Calculated properties

Formula	Symmetry	System	Method	Remark	Result
α-Al2O3	R-3c	Mg on Al's site next to N on O's site, charge +3, spin 1/2, about C1 symmetry, nucleus: O with 1 N at 1.35 Å and 3 Al at 1.97 to 2.15 Å, 1.35 Å from the atom with the most spin	DD-PBE0 on HSE06 geometries	-	¹⁷O A<sub>iso</sub> -13.2 MHz; uniaxial hyperfine constant b of the oxygen-17 nucleus (A∥ = a + 2b) -19.5 MHz; electric quadrupole interaction constant eQV_zz/h of O-17 -12.5 MHz; Voronoi atomic spin population ρ 0.093 electrons
w-AlN	-	Mo<sub>Al</sub>, charge 0, spin 1/2, about Cs symmetry, nucleus: Mo with 5 N at 1.98 to 2.63 Å, part of the defect and with the most spin	HSE	not checked against measurements; the ground state is unsure	eQV_zz/h for ⁹⁵Mo -4.44 MHz; quadrupole asymmetry parameter 0.53
dissociative electron ionization of gaseous SF<sub>5</sub>Br to a weakly bound SF<sub>4</sub>Br⁺ complex plus F and 2e⁻	-	-	CCSD(T)//ωB97X-D3(BJ)	not checked against measurements	thermochemical onset at 0 K 12.78 eV
quartz (SiO<sub>2</sub>)	P3<sub>2</sub>21	Zr<sub>Si</sub>–N<sub>O</sub>, charge +2, spin 1/2, about C1 symmetry, nucleus: O with 2 Si at 1.58 to 1.64 Å, 2.75 Å from the atom with the most spin	HSE	-	smallest-magnitude principal value of the ¹⁷O hyperfine tensor -0.51 MHz; oxygen-17 hyperfine interaction tensor eigenvalue with the middle absolute value -0.57 MHz; principal component of A(¹⁷O) with the largest absolute value -12.8 MHz; core-polarization contribution to the ¹⁷O isotropic hyperfine coupling constant 3.10 MHz
amorphous In-Ga-Zn oxide (In:Ga:Zn = 5:1:6)	-	O atom (bonded to 2 In and 2 Zn; 3.30 Å from the defect) at an O vacancy (charge 0; the missing O was bonded to 2 In and 2 Zn; nearest metals In at 1.6 Å, In at 1.9 Å, Zn at 2.3 Å, Zn at 2.7 Å and Zn at 2.9 Å)	HSE06 on r2SCAN geometries	such values missed their lab check; a learned potential made the glass	¹⁷O NMR quadrupolar coupling parameter C_Q 2.96 MHz
boundary diffusion of P in hcp Ru along the (20-21)[1-210] symmetric tilt boundary	-	-	RPBE	the same calculation in r2SCAN missed its lab check	P_Ru–V_Ru pair migration barrier along [1-210] 1.22 eV; P_Ru–V_Ru pair migration barrier along [10-1-4] 2.68 eV; E<sub>m</sub>^[1-210] (P interstitial/interstitialcy) 1.15 eV; E<sub>m</sub>^[10-1-4] (P interstitial/interstitialcy) 3.41 eV
SrTiO<sub>3</sub> in non-crystalline form	-	reaction Ti-O + NH3 → Ti-NH2 + H-O of one molecule with one Ti-O bond, lowest value found among bonds of this type	r2SCAN+rVV10	this method missed its lab check on reaction energies; a learned potential made the glass; the search is unsure in glasses with a metal; the attacked bond doesn't fully break	energy of reaction from the separated gas molecule and glass, negative when energetically favored -0.09 eV
Si<sub>4</sub>O<sub>5</sub>N<sub>2</sub>/Si(001) stack	-	O atom (bonded to 2 Si at 1.62 Å with an angle of 175°; 4.9 Å from the defect's centre; 0.5 Å into the amorphous Si4O5N2 from the interface) at an O vacancy (charge 0; 4.7 Å into the amorphous Si4O5N2 from the interface) in a stack	PBEsol ΔSCF on HSE06 geometries	atoms' shifts narrowly missed their lab check; one small model of the interface	O 1s core-level shift relative to the same atom in the defect-free structure -0.08 eV; initial-state O 1s binding energy shift relative to the same atom in the defect-free structure -0.06 eV; ΔE<sub>B</sub>^final(O 1s), screening term only, vs. the same atom without the defect -0.02 eV